Calculated properties

compound; space group; method; result
HfPdSi; Pnma, no. 62; HSE06 + spin-orbit coupling; "undoped carriers of each sign (300 K) 9.9e+19 per cm³; undoped carriers of each sign (600 K) 1.4e+20 per cm³; undoped carriers of each sign (900 K) 2.2e+20 per cm³"
MgHf2O5; Cmcm, no. 63; r²SCAN; "Frohlich coupling (hole) 3.5; Frohlich coupling (electron) 1.9"